Simulation summary

rev-vdW-DF2 run on bilayer of BiTeBr (Te-Bi-Br from the bottom) on BiTeBr (Br-Bi-Te from the bottom) sliding from AcB CbA to AcB AcB stacking, registry given bottom first, anions in caps (remark: not checked against measurements) finished: lattice constant set equal to that of the freestanding monolayer = 4.279 angstrom
r2SCAN+rVV10 run on P-stacked bilayer of GaSe-type AlS on the sliding path AbbA/BccB → AbbA/CaaC, registry given bottom first, anions in caps finished: lattice constant set equal to that of the freestanding monolayer = 3.557 angstrom
rev-vdW-DF2 run on P-stacked bilayer of GaSe-type AlSe on the sliding path AbbA/BccB → AbbA/CaaC, registry given bottom first, anions in caps (remark: not checked against measurements) finished: lattice constant set equal to that of the freestanding monolayer = 3.755 angstrom, change in the electrostatic potential discontinuity, top-side minus bottom-side vacuum = 3.3 mV, switchable 2D sheet polarization (half the size of the change in dipole per area normal to the plane) = 0.015 pC/m, 2D elastic tensor component C11 of one layer = 74.5 N/m, 2D elastic tensor component C12 of one layer = 17.8 N/m
GGA-PBEsol run on CuBiP₂Se₆ (monolayer, CuInP₂S₆-type), relaxed from a polar start, dipole up (remark: not checked against measurements; another form is lower than the polar one) finished: unit cell length a = 6.497 angstrom, thickness t between the top and bottom planes of atoms = 3.53 angstrom, P_2D (out of plane, positive upward) = 2.87 pC/m, out-of-plane electrostatic potential difference Δφ, vacuum above minus below = 0.325 V
LDA run on PtSSe (S-Pt-Se from the bottom) on ZrS₂ bilayer sliding from AbC AbC to AbC BcA stacking, anion positions in capital letters, lowest plane first, strained to remove the lattice mismatch (remark: not checked against measurements) finished: unit cell length a = 3.601 angstrom, change in the electrostatic potential discontinuity, top-side minus bottom-side vacuum = 163.1 mV, switchable 2D sheet polarization (half the size of the change in dipole per area normal to the plane) = 0.722 pC/m, ΔE_slide out of AbC AbC stacking = 55.33 meV per unit cell, ΔEb/A for sliding out of AbC AbC stacking = 4.926 meV/Å², Eb for sliding from AbC BcA stacking = 3.28 meV per unit cell
rev-vdW-DF2 run on bilayer of GaSe-type Ga2SSe (S-Ga-Ga-Se from the bottom) on HfS2 sliding from AbC AbbA to AbC BccB stacking, anion positions in capital letters, lowest plane first, strained to remove the lattice mismatch (remark: not checked against measurements) finished: unit cell length a = 3.654 angstrom, change in the electrostatic potential discontinuity, top-side minus bottom-side vacuum = -0.8 mV, switchable 2D sheet polarization (half the size of the change in dipole per area normal to the plane) = 0.004 pC/m
optB86b-vdW run on parallel bilayer of CdI2-type ZnBr2 on PtSe2 sliding from AbC AbC to AbC BcA stacking, anion positions in capital letters, lowest plane first, strained to remove the lattice mismatch (remark: not checked against measurements) finished: unit cell length a = 3.719 angstrom, change in the electrostatic potential discontinuity, top-side minus bottom-side vacuum = -64.6 mV, switchable 2D sheet polarization (half the size of the change in dipole per area normal to the plane) = 0.286 pC/m
r2SCAN+rVV10 run on bilayer of WSiGeN4 (N-Si-N-W-N-Ge-N from the bottom) sliding from AbBcBbA BcCaCcB to AbBcBbA CaAbAaC stacking, registry given bottom first, anions in caps finished: lattice constant set equal to that of the freestanding monolayer = 2.945 angstrom
LDA run on antiparallel bilayer of CdI2-type ZnCl2 on GaS sliding from AbbA BaC to AbbA CbA stacking, anion positions in capital letters, lowest plane first, strained to remove the lattice mismatch (remark: not checked against measurements) finished: unit cell length a = 3.508 angstrom, change in the electrostatic potential discontinuity, top-side minus bottom-side vacuum = 17.7 mV, switchable 2D sheet polarization (half the size of the change in dipole per area normal to the plane) = 0.079 pC/m, interlayer slip barrier from AbbA BaC stacking = 10.85 meV per unit cell, sliding barrier per area (out of AbbA BaC stacking) = 1.018 meV/Å², energy barrier for interlayer sliding away from AbbA CbA stacking = 9.27 meV per unit cell
r²SCAN run on AgSbP₂Se₆ (monolayer, CuInP₂S₆-type), relaxed from a polar starting point, downward polarization (remark: not checked against measurements; it has no polar well) finished: unit cell length a = 6.658 angstrom, thickness t between the top and bottom planes of atoms = 3.55 angstrom, out-of-plane electrostatic potential difference Δφ, vacuum above minus below = 0.001 V
LDA run on bilayer of GaSe-type Ga2SSe (S-Ga-Ga-Se from the bottom) sliding from AbbA BaaB to AbbA CbbC stacking, registry given bottom first, anions in caps (remark: not checked against measurements) finished: lattice constant set equal to that of the freestanding monolayer = 3.620 angstrom, change in the electrostatic potential discontinuity, top-side minus bottom-side vacuum = -2.6 mV, switchable 2D sheet polarization (half the size of the change in dipole per area normal to the plane) = 0.012 pC/m, ΔEs per unit cell, starting from AbbA BaaB stacking = 14.05 meV per unit cell, sliding barrier per area (out of AbbA BaaB stacking) = 1.238 meV/Å², sliding barrier out of AbbA CbbC stacking = 12.13 meV per unit cell
optB86b-vdW run on a bilayer of GaSe-type GaInTe2 (Te-Ga-In-Te from the bottom) sliding from AbbA BccB to AbbA CaaC stacking, sites lettered from the bottom, anions in capitals (remark: not checked against measurements) finished: lattice constant set equal to that of the freestanding monolayer = 4.192 angstrom, change in the electrostatic potential discontinuity, top-side minus bottom-side vacuum = 92.9 mV, switchable 2D sheet polarization (half the size of the change in dipole per area normal to the plane) = 0.411 pC/m
GGA-PBEsol run on single-layer AlInSeTe₂ with the α-In₂Se₃ structure, layer sequence Te–Al–Se–In–Te from the bottom, relaxation started from the polar configuration with the tetrahedral metal site below the octahedral one (remark: not checked against measurements) finished: unit cell length a = 4.149 angstrom, thickness t between the top and bottom planes of atoms = 6.69 angstrom, vertical position of the middle anion relative to the mean of the two metal heights (positive up) = 0.342 angstrom, P_2D (out of plane, positive upward) = -9.37 pC/m, out-of-plane electrostatic potential difference Δφ, vacuum above minus below = -1.058 V
r2SCAN+rVV10 run on a 5-layer stack of InSe in AbbA BccB CaaC BccB AbbA stacking, sites lettered from the bottom, anions in capitals finished: lattice constant set equal to that of the freestanding monolayer = 4.005 angstrom
r2SCAN+rVV10 run on AcBbA BcCaB → AcBbA CaAbC slide of an α-In₂Se₃-type In₂S₃ bilayer, upper layer fourfold side down, lower fourfold side up, εxx = εyy = -4%, atomic planes listed from the bottom, A/B/C for anions and a/b/c for cations (remark: not checked against measurements; a layer's own planes slip at some shifts, so it may keep its form only by symmetry) finished: strained lattice constant a (fixed at the isolated layer's value at this strain) = 3.713 angstrom, change in the electrostatic potential discontinuity, top-side minus bottom-side vacuum = -4.8 mV, switchable 2D sheet polarization (half the size of the change in dipole per area normal to the plane) = 0.021 pC/m, binding energy per area between adjacent layers = 15.80 meV/Å², maximum interfacial shear stress between the sliding layers = 288 MPa
rev-vdW-DF2 run on a bilayer of MoSiGeN4 (N-Ge-N-Mo-N-Si-N from the bottom) on WSi2N4 sliding from AbBcBbA BaAcAaB to AbBcBbA CbBaBbC stacking, sites lettered from the bottom, anions in capitals, strained to a common lattice (remark: not checked against measurements) finished: unit cell length a = 2.931 angstrom, change in the electrostatic potential discontinuity, top-side minus bottom-side vacuum = -86.5 mV, switchable 2D sheet polarization (half the size of the change in dipole per area normal to the plane) = 0.383 pC/m, peak interlayer shear stress (out of AbBcBbA BaAcAaB stacking) = 1012 MPa
optB86b-vdW run on parallel bilayer of CdI2-type ZnBr2 sliding from AbC AbC to AbC BcA stacking, registry given bottom first, anions in caps (remark: not checked against measurements) finished: lattice constant set equal to that of the freestanding monolayer = 3.734 angstrom
LDA run on bilayer of α-In₂Se₃-type Ga₂Te₃ (fourfold side up) on α-In₂Se₃-type Ga₂Te₃ (fourfold side down) sliding from AbBcA BaCcB to AbBcA CbAaC stacking, registry given bottom first, anions in caps (remark: not checked against measurements; a layer's own planes slip at some shifts, so it may keep its form only by symmetry) finished: lattice constant set equal to that of the freestanding monolayer = 4.038 angstrom
optB86b-vdW run on SnSSe (S-Sn-Se from the bottom) on PtSe₂ bilayer sliding from AbC AbC to AbC BcA stacking, anion positions in capital letters, lowest plane first, strained to remove the lattice mismatch (remark: not checked against measurements) finished: unit cell length a = 3.729 angstrom, change in the electrostatic potential discontinuity, top-side minus bottom-side vacuum = -44.1 mV, switchable 2D sheet polarization (half the size of the change in dipole per area normal to the plane) = 0.195 pC/m
r2SCAN+rVV10 run on bilayer of boron phosphide on WSSe (Se-W-S from the bottom) sliding from AbA Ba to AbA Cb stacking, anion positions in capital letters, lowest plane first, strained to remove the lattice mismatch (remark: not checked against measurements) finished: unit cell length a = 3.217 angstrom, biaxial strain of the WSSe (Se-W-S from the bottom) layer = -0.62 %, absolute vacuum-level offset across a lone WSSe layer on this lattice = 0.722 V, biaxial strain of the boron phosphide layer = 0.56 %, change in the electrostatic potential discontinuity, top-side minus bottom-side vacuum = 138.4 mV, switchable 2D sheet polarization (half the size of the change in dipole per area normal to the plane) = 0.613 pC/m
LDA run on a 4-layer stack of GaSe in AbbA CaaC AbbA BccB stacking, sites lettered from the bottom, anions in capitals (remark: not checked against measurements) finished: lattice constant set equal to that of the freestanding monolayer = 3.706 angstrom, electrostatic potential difference (vacuum above minus vacuum below) = -30.2 mV, P_2D (out of plane, positive upward) = -0.267 pC/m